Q: What does WC give for a (001) film of Au6Ag5In (about 12 Å thick ({110} on the underlying tetragonal axes)) (remark: doubtful)?
A: The DOS within ~0.2 eV of EF is 0.312 states/eV per atom.

Q: What does WC give for the (110) surface of La2AgCu in Pmc21 (11.0 Å film)?
A: The DOS within ~0.2 eV of EF is 1.111 states/eV per atom.

Task: estimate the DFT (r2SCAN) result for the (111) surface of Y3Al in Pm-3m (5.4 Å film) (remark: doubtful).
Answer: DOS within ~0.2 eV of EF 1.484 states/eV per atom

Q: What does DFT (LDA) give for the (110) surface of AuAgIn in I4mm (10.1 Å film)?
A: The DOS within ~0.2 eV of EF is 0.303 states/eV per atom.

Task: estimate the DFT-PBEsol result for the (110) surface of MoIr in P4/mmm (5.8 Å film).
Answer: DOS within ~0.2 eV of EF 1.183 states/eV per atom

Q: What does rev-vdW-DF2 give for a (11-20)-oriented hexagonal CaAuAs surface in P-6m2, No. 187 (6.5 Å slab) (remark: doubtful: the k-mesh, or the interpolation on it, may be too coarse)?
A: The DOS within ~0.2 eV of EF is 0.285 states/eV per atom.

Q: What does HSE12s+SOC give for the (100) surface of BaAu2GaGe in P4/nmm (9.2 Å film)?
A: The DOS within ~0.2 eV of EF is 0.467 states/eV per atom.

Task: estimate the hybrid DFT (HSE06) result for a (110) film of Zr2TaFe (about 9 Å thick, with Mn for the outermost Fe).
Answer: DOS within ~0.2 eV of EF 0.736 states/eV per atom

Q: What does r2SCAN+SOC give for the (100) surface of LaPt2Ge in Pnma (7.6 Å film)?
A: The DOS within ~0.2 eV of EF is 0.573 states/eV per atom.

Q: What does HISS give for a slab model of the (0001) surface of Rh2Pd3 (~11 Å slab cut parallel to {111} of the cubic parent structure, with Ru occupying the outermost Rh sites)?
A: The DOS within ~0.2 eV of EF is 0.843 states/eV per atom.

Q: What does DFT-PBEsol give for a (11-20)-oriented rhombohedral MoPd3 surface in R-3m, No. 166 (6.9 Å slab)?
A: The DOS within ~0.2 eV of EF is 1.139 states/eV per atom.

Q: What does r2SCAN+rVV10 give for a (110)-oriented cubic AgAuPdSn surface in F-43m, No. 216 (13.8 Å slab)?
A: The DOS within ~0.2 eV of EF is 0.326 states/eV per atom.

Q: What does DFT-PBEsol give for a (100)-oriented tetragonal PtNi8 surface in I4/mmm, No. 139 (3.7 Å slab)?
A: The DOS within ~0.2 eV of EF is 1.838 states/eV per atom, the spin polarization ratio near the Fermi energy is -75.86 % and the max. atomic spin moment ms is 0.805 μB.

Q: What does AM05 give for a (100)-oriented tetragonal LaRhAsF surface in P4/nmm, No. 129 (12.0 Å slab)?
A: The DOS within ~0.2 eV of EF is 0.359 states/eV per atom.

Q: What does DFT (r2SCAN) give for hexagonal TaCrAlC in P-6m2, No. 187?
A: The DOS within ~0.2 eV of EF is 0.390 states/eV per atom, the spin polarization ratio near the Fermi energy is 25.57 % and the max. atomic spin moment ms is 1.878 μB.

Task: estimate the hybrid DFT (HSE06) result for a (110)-oriented tetragonal Mg4ZrAg5 surface in P4/mmm, No. 123 (6.8 Å slab) (remark: doubtful).
Answer: DOS within ~0.2 eV of EF 0.418 states/eV per atom

Q: What does hybrid DFT (HSE06) give for a (110)-oriented tetragonal Ru3Pt5 surface in P4/mmm, No. 123 (9.6 Å slab) (remark: doubtful)?
A: The DOS within ~0.2 eV of EF is 0.930 states/eV per atom.

Task: estimate the BEEF-vdW result for a (10-10)-oriented hexagonal ZrAuIn surface in P-62m, No. 189 (18.7 Å slab).
Answer: DOS within ~0.2 eV of EF 0.755 states/eV per atom

Q: What does r2SCAN+SOC give for a (001)-oriented cubic WPd12 surface in Im-3, No. 204 (11.0 Å slab)?
A: The DOS within ~0.2 eV of EF is 0.942 states/eV per atom.

Q: What does rev-vdW-DF2 give for cubic Sr2PdAg in Fm-3m, No. 225?
A: The DOS within ~0.2 eV of EF is 0.511 states/eV per atom and the mean Fermi speed is 6.206 10⁵ m/s.

Q: What does BEEF-vdW give for hexagonal SrLa2Cu6 in P6/mmm, No. 191?
A: The DOS within ~0.2 eV of EF is 0.664 states/eV per atom.

Task: estimate the DFT-PBEsol result for the (10-10) surface of Au2Cu in P-62m (13.0 Å film).
Answer: DOS within ~0.2 eV of EF 0.326 states/eV per atom

Q: What does r2SCAN+D3(BJ) give for a 2D sheet of tetragonal Hf2NbTe2 in I4/mmm, No. 139 (2 layers thick) (remark: doubtful)?
A: The DOS within ~0.2 eV of EF is 0.506 states/eV per atom.

Q: What does DFT (r2SCAN) give for the (10-11) surface of CeAl2Ge2 in P-3m1 (9.7 Å film)?
A: The DOS within ~0.2 eV of EF is 0.859 states/eV per atom, the spin polarization ratio near the Fermi energy is 63.45 % and the max. atomic spin moment ms is 1.043 μB.

Q: What does DFT-PBEsol give for a slab model of the (010) surface of TiPd (thickness: approx. 11 Å, indexing: ordered cell, substitution: Pt for outermost Pd)?
A: The DOS within ~0.2 eV of EF is 1.271 states/eV per atom.

Task: estimate the hybrid DFT (HSE06) result for a (001)-oriented monoclinic Fe3Si4 surface in C2/m, No. 12 (4.4 Å slab).
Answer: DOS within ~0.2 eV of EF 0.246 states/eV per atom, spin polarization ratio near the Fermi energy -4.60 % and max. atomic spin moment ms 2.377 μB

Task: estimate the DFT (r2SCAN) result for a (010)-oriented orthorhombic Zr2CrN3 surface in Immm, No. 71 (6.7 Å slab).
Answer: DOS within ~0.2 eV of EF 0.214 states/eV per atom, spin polarization ratio near the Fermi energy 3.79 % and max. atomic spin moment ms 3.134 μB

Q: What does vdW-DF2 give for a (010)-oriented monoclinic NiCu2Sn4 surface in C2/m, No. 12 (6.2 Å slab)?
A: The DOS within ~0.2 eV of EF is 0.529 states/eV per atom.

Task: estimate the DFT-PBEsol result for LiRuO3 in R-3c.
Answer: DOS within ~0.2 eV of EF 0.566 states/eV per atom, G_VRH 87.69 GPa, Young's modulus E in the Hill approximation 226.4 GPa, C11 333.8 GPa, C12 120.5 GPa and C13 125.7 GPa

Task: estimate the DFT (r2SCAN) result for a 2D sheet of monoclinic ZrTaSn2Se8 in P2/m, No. 10 (1L).
Answer: DOS within ~0.2 eV of EF 0.158 states/eV per atom

Q: What does rVV10 give for a 2D sheet of monoclinic Cu2TiTe3 in P21/m, No. 11 (2 layers thick)?
A: The DOS within ~0.2 eV of EF is 0.269 states/eV per atom.

Task: estimate the DFT (LDA) result for a (100)-oriented tetragonal Fe4Co5 surface in I4/mmm, No. 139 (8.4 Å slab).
Answer: DOS within ~0.2 eV of EF 1.089 states/eV per atom, spin polarization ratio near the Fermi energy -70.15 % and max. atomic spin moment ms 3.050 μB